c-In2O3, magnesium-on-indium substitution (Mg_In), charge 0, spin 1/2, on the In site with 6 O at a mean 2.19 Å, about C2 symmetry, nucleus: In with 6 O at 2.12 to 2.24 Å, 4.45 Å from the atom with the most spin, mean of 2 alike by r²SCAN on HSE06 geometries (remark: a lower, rearranged state exists) → CQ(¹¹⁵In) 135 MHz, ∫(ρ↑ − ρ↓) dV over the atom's Voronoi cell 0.000 electrons